Computed values

With PBEsol, we obtain for ScTiAg₈ intermetallic (space group P4/m, no. 83) a lowest optical phonon at the zone centre (negative if imaginary) of 87.89 cm⁻¹. With PBEsol, we obtain for Zn4SSe2Te (space group P-4m2) an elastic Debye temperature of 272.1 K.